| formula | symmetry | system | functional | remark | result |
|---|---|---|---|---|---|
| monoclinic HfO<sub>2</sub> | P2<sub>1</sub>/c, #14 | In-on-Hf substitution paired with an O vacancy defect, O site with Hf coordination number 3 and average bond distance 2.08 Å, supercell moment 1 μB for charge +2, 0 μB for charge +1 | HISS + one-dimensional multiphonon theory with HSE06 coupling | the host also self-traps holes; from an extrapolated curve; such values missed their lab check badly, and real capture can be far faster | direct multiphonon capture cross-section at 300 K (hole capture at charge +1) 4.9e-18 cm² |
| amorphous phase of In-Ga-Zn-O with 4:2:3 cation stoichiometry | - | In atom (bonded to 5 O; 3.09 Å from the defect) at an O vacancy (charge +2; the missing O was bonded to 2 In and 1 Zn; nearest metals Zn at 2.0 Å, In at 2.4 Å, In at 2.6 Å, In at 3.1 Å and Zn at 3.1 Å) | HSE06 on r2SCAN geometries | such values missed their lab check, which had only other elements; a learned potential made the glass | quadrupole coupling C_Q of ¹¹⁵In -227 MHz |
| near-interface regular In–O bond, a-HfO<sub>2</sub> on a-In<sub>3</sub>GaZn<sub>2</sub>O<sub>8</sub> | - | 2.3 Å into the amorphous In3GaZn2O8 from interface 1, total charge 0, reaction: In-O + H2 → In-H + H-O | HSE06 + transition-state theory with a kT/h prefactor | one path at one site in one model; the bonds that change differ from those named; not checked against measurements | log10 of the zero-point-corrected forward rate per second (at 125 °C) 0.0; log10 of the zero-point-corrected forward rate per second (at 400 °C) 5.5; log10 of the zero-point-corrected reverse rate per second (at 125 °C) 9.4; log10 of the zero-point-corrected reverse rate per second (at 400 °C) 11.1 |
| anatase-type TiO<sub>2</sub> with a clean exposed (101) plane | - | ordered monolayer of the phosphonic acid C11H25O3P (R-PO(OH)2 → RPO3H* + H*, R = undecyl, H* on a surface anion), molecular coverage 5.17 nm⁻², 2 per periodic cell | BEEF-vdW on rev-vdW-DF2 geometries | not checked against measurements; protons moved, so the layer isn't quite the equation's product | reaction energy per molecule (from the uncoated surface and the gas, negative if favourable) -1.93 eV |
| CuP10 | P-1 | - | optB88-vdW//rev-vdW-DF2 | on a k-mesh that can miss the band edges | theoretical band gap 0.99 eV |
| a-SiO<sub>2</sub> slab with 4.1 surface OH per nm² | - | reaction O-H* + HfI4 → O-HfI3* + HI at a full inhibitor layer of acetic acid (bound by AcOH + OH* → C2H3O2* + H2O; 3.4 per nm²), less one molecule per cell,, surface cell area 1.45 nm², p = 10 Pa | transition-state theory on optB88-vdW//r2SCAN+rVV10 | not checked against measurements; an unconfirmed saddle; one patch of a glass that a learned potential made; the separated products may be too high; the slab has a lower form; with estimated vibrations | log10 of the net rate per site in s⁻¹, ignoring competing reactions (150 °C) 4.0; log10 of the net rate per site in s⁻¹, ignoring competing reactions (250 °C) 3.9; log10 of the net rate per site in s⁻¹, ignoring competing reactions (350 °C) 3.9 |
| Ta(NH<sub>3</sub>)F<sub>4</sub> adsorbed on the nitrogen-terminated (10-11) face of epsilon-phase TaN | - | - | optB88-vdW//rev-vdW-DF2 | the same calculation in rev-vdW-DF2 missed its lab check | formation energy (against Ta(s), HF(g), NH3(g) and H2(g)) -8.94 eV |
| the gas-phase reaction Zr(MeCp)2Me(OMe) + H2O → Zr(MeCp)2(OH)(OMe) + CH4 | - | - | PBE0-D3(BJ) | - | magnitude of the transition state's imaginary frequency 992 cm-1; O-H distance in the transition state (breaking bond) 1.172 Å; Zr-C distance in the transition state (breaking bond) 2.520 Å; C-H distance in the transition state (forming bond) 1.439 Å; Zr-O distance in the transition state (forming bond) 2.345 Å |
| Sc(C2H5)Cp2 adsorbed on Al/Sc-terminated Al3Sc(111) | - | - | r2SCAN+rVV10//rev-vdW-DF2 | the same calculation in rev-vdW-DF2 missed its lab check; some starts fell apart, so it may be short-lived | formation energy (against Sc(s), CH4(g) and H2(g)) 10.77 eV |
| the first intermediate in the aqueous cleavage of the Si-N bond of Si(CH3)2(NH2)-NHSiH3 (a cluster model of SiCN) by HF2⁻ | - | 3 further explicit waters, etchant at 1 mol/L, associative path; at this point: adduct | ωB97M-V/SMD//B3LYP-D4 | - | Si-N Wiberg bond order (bond to the leaving group) 0.76; intrinsic atomic orbital charge on the central Si 1.63 e; intrinsic atomic orbital charge on the leaving N -1.16 e; Si-F Wiberg bond order (new bond) 0.44 |
| amorphous In-Ga-Zn oxide (In:Ga:Zn = 4:1:1) | - | O atom (bonded to 2 In and 2 Ga; 3.36 Å from the defect) at an O vacancy holding one H (charge +1; as H on metal; the missing O was bonded to 2 In and 2 Ga; nearest metals Ga at 1.8 Å, Ga at 2.0 Å, In at 2.3 Å, In at 2.4 Å and Ga at 3.4 Å) | LAK on r2SCAN geometries | such values missed their lab check; a learned potential made the glass | quadrupole coupling C_Q of ¹⁷O 4.30 MHz |
| W | Im-3m, #229 | sheared along [-1-11] on (112) with all other stress components relaxed to a constant 2 GPa hydrostatic tension, stress and strain in excess of their hydrostatic values | r2SCAN | - | volume change (at 19.2% shear strain) 1.3 %; volume change (at 21% shear strain) 1.5 % |